DFT results

r2SCAN-D4/SMD//B3LYP-D4 with 12 explicit outer waters run on the aqueous equilibrium [In(C2O4)2(H2O)2]⁻ + C2O4²⁻ ⇌ [In(C2O4)3]³⁻ + 2 H2O, ligand, in any protonation state: oxalate (remark: the same calculation in ωB97M-V/SMD missed its lab check; the method's mean absolute error on like measurements is 1.9 log units) finished: binding constant expressed as log10 K at 25 °C = 0.9
LC-ωPBE-D3(BJ)/SMD//B3LYP-D4 with no outer waters run on substitution of NH3 for H2O in aqueous [Ru(NH3)3(H2O)3]²⁺ to form [Ru(NH3)4(H2O)2]²⁺ (remark: the same calculation in ωB97M-V/SMD missed its lab check; the method's mean absolute error on like measurements is 8.8 log units) finished: binding constant expressed as log10 K at 25 °C = 8.3